Computed values

a Ge vacancy near the interface of GeO2 on Ge(001), 0.1 Å into the amorphous GeO2 from interface 2, at a site bonded to 1 Ge + 3 O
functional: r2SCAN
remark: one site in one model; one charge is only metastable; includes a wider rearrangement of the stack; not converged with the cell's size; the same calculation in HSE06 missed its lab check
Fermi energy relative to the Ge VBM at which charge states +2 and 0 are equally stable: -0.64 eV